Computed values

- monoclinic Ba2Ag2S2Se in C2/m, +1.5% biaxial strain in the (001) plane: HSE06 hybrid DFT (remark: without LO-TO splitting) ω_max(Γ) 220 cm^-1
- orthorhombic TiNb2 in Cmcm: DFT (PBEsol) (remark: without LO-TO splitting) ω_max(Γ) 217 cm^-1
- tetragonal BeOsSn in I4mm: MACE-MPA-0 (machine-learned potential) (remark: without LO-TO splitting) ω_max(Γ) 390 cm^-1
- trigonal Al3PSb2 in P3m1, on the lattice of Ga3PSb2: PET-OMat-S+D3(BJ) (machine-learned potential) (remark: without LO-TO splitting) ω_max(Γ) 433 cm^-1
- tetragonal K2AgSbO4 in I-4, on the lattice of K2NaSbO4: DFT (PBEsol) (remark: without LO-TO splitting) ω_max(Γ) 671 cm^-1
- cubic Ag3Ga in Pm-3m: DFT-LDA (remark: without LO-TO splitting) ω_max(Γ) 181 cm^-1
- rhombohedral Cd6ZnTe7 in R3m: Stillinger-Weber (force field) (remark: without LO-TO splitting) ω_max(Γ) 259 cm^-1
- CoAl in Pmmn: DFT (PBEsol) (remark: without LO-TO splitting) ω_max(Γ) 388 cm^-1
- cubic NbOsBi in F-43m: r2SCAN meta-GGA (remark: without LO-TO splitting) ω_max(Γ) 178 cm^-1
- orthorhombic Cs2Ni4Se3S in Amm2: SevenNet-l3i5 (machine-learned potential) (remark: doubtful: it relaxed to a cell whose proportions differ from the given one's by over 8%; without LO-TO splitting) ω_max(Γ) 273 cm^-1
- tetragonal La2FeAlO6 in I4/m, +1.5% biaxial strain in the (001) plane: r2SCAN meta-GGA (remark: not the ground state; without LO-TO splitting) ω_max(Γ) 728 cm^-1
- trigonal Mg4SSeTe2 in P3m1: r2SCAN meta-GGA (remark: without LO-TO splitting) ω_max(Γ) 366 cm^-1
- rhombohedral Nb3W3AlSn in R3: HSE06 hybrid DFT (remark: without LO-TO splitting) ω_max(Γ) 307 cm^-1
- Ga4PBi2Sb in R3m: DFT (PBEsol) (remark: without LO-TO splitting) ω_max(Γ) 327 cm^-1
- Rh2PtGa in P4/mmm: DFT (PBEsol) (remark: without LO-TO splitting) ω_max(Γ) 225 cm^-1
- tetragonal Ti3RePd2 in P4/mmm: PET-OMat-S (machine-learned potential) (remark: without LO-TO splitting) ω_max(Γ) 300 cm^-1